elementary step MoOCl₄* + H* → MoOCl₃* + HCl* on hexagonal MoSi₂(101̄1) with Si termination; r2SCAN+rVV10//rev-vdW-DF2 (remark: this method puts whole depositions too far uphill); ΔE_rxn (species adsorbed separately): 1.09 eV